Computed values

PBEsol gives ordered IrRhZnAl0.25In0.75 [P-43m, No. 215] a calculated E_gap of 0.00 eV.
r2SCAN+SOC gives ScAg3Zn8 [P3m1] a calculated E_gap of 0.00 eV.
RS-DDH gives SrCaMg4O6 [C2] a calculated E_gap of 6.40 eV.
HSE06 predicts that TcAg2I6 [R-3, No. 148] has a calculated E_gap of 0.00 eV.
HISS+SOC gives the (010) surface of Cd2Cs2OSe2 [C2/m, No. 12] (film 10.8 angstroms in thickness) a calculated E_gap of 2.89 eV.
HSE06 gives Al3Pd4Ti [R-3m, No. 166] a calculated E_gap of 0.00 eV.
SCAN0 gives ordered BiAsSe2Te0.5S0.5 [P2/m, No. 10] (remark: doubtful) a calculated E_gap of 1.25 eV.
r2SCAN predicts that AgPdV2 [C2/m, No. 12] has a calculated E_gap of 0.00 eV.
HSE06 predicts that a thin (100)-oriented layer of ZnCuMg4 (t ≈ 13 Å, outermost Mg atoms replaced with Ca) has a calculated E_gap of 0.00 eV.
HSE06 gives a sheet of Hf4S4Te3Se a calculated E_gap of 0.75 eV.
PBEsol+D3(BJ) predicts that the (11-20) surface of CsRbHCl [R3m] (4.5 Å film) (remark: doubtful) has a calculated E_gap of 3.70 eV.
HSE06 gives the (110) surface of GaScMg [F-43m, No. 216] (film 9.0 angstroms in thickness) a calculated E_gap of 0.44 eV.
HSE06 predicts that ordered Mg0.5Cd0.25Hg0.25Se [I-4, No. 82] has a calculated E_gap of 2.07 eV.
EV93 gives the (11-20) surface of Al3AgNiPt [P3m1, No. 156] (film 7.2 angstroms in thickness) a calculated E_gap of 0.00 eV.
r2SCAN predicts that GaCo5 [C2/m, No. 12] has a calculated E_gap of 0.00 eV.
PBEsol+U gives VZnAgO4 [I-4, No. 82] a calculated E_gap of 2.31 eV.